the reaction HCOOH* → COOH* + H* on Mo(321) precovered with 5.4 I per nm², 1.11 nm² cell by harmonic transition-state theory on r2SCAN+rVV10//rev-vdW-DF2 (remark: the same calculation in rev-vdW-DF2 missed its lab check on clean surfaces' barriers; the layer rearranges into a higher form than its reference, and a lower one may exist; any barrier to entering the layer is left out; no saddle, as the path falls straight to the products) -> log10 γ (reaction probability per gas-phase collision with the surface, no blocking by the layer, 300 °C) -0.3
N2O* → N2* + O* on acac-precovered Ir(111) (3.1 acac/nm²), 1.61 nm² cell, acac: acetylacetonate by harmonic transition-state theory on RPBE//rev-vdW-DF2 (remark: the layer has a lower arrangement that the search missed; the search may have missed a lower arrangement of the layer) -> log10 γ (reaction probability per gas-phase collision with the surface, no blocking by the layer, 300 °C) -9.9